Crystal, Symmetry, System, Functional, Result
orthorhombic MgAl3, "Cmmm, No. 65", "Zn(Al) center (next to 8 Al and 4 Mg), substitution level 1/24", DFT-PBEsol, DOS near E_F (about ±0.4 eV) 0.361 states/eV per atom
orthorhombic NbV3O8, "Cmmm, No. 65", "Vac(O) (q = 0) center (site 2 of 3), cell size N_atoms = 24", DFT-r2SCAN, DOS near E_F (about ±0.4 eV) 0.295 states/eV per atom; degree of spin polarisation around E_F 98.60 %; total magnetic moment per cell 10 μB; maximum atom-resolved spin moment 1.358 μB
InGaAl2O6, R3, "neutral Al vacancy (site 1 of 2), 40-atom cell", PBE+D3(BJ), calculated largest energy gap near the Fermi level 2.910 eV; calculated electronic gap between occupied and empty levels 0.000 eV
α-MoB2(10-11) surface, "P6/mmm, No. 191", t_film = 10.2 Å, DFT-r2SCAN, work function φ 4.94 eV